{"compound": "MgCdSn2O6", "space_group": "Cm", "system": "-2% uniaxial strain along [100]", "method": "DFT (PBE)", "cell parameter a [Å]": 11.58, "lattice parameter b [Å]": 3.273, "length of lattice vector c [Å]": 7.461, "D_calc [g cm⁻³]": 5.756, "average nearest-neighbor distance ⟨dNN⟩ [Å]": 2.053, "shortest bond length from O to its first coordination sphere [Å]": 1.997}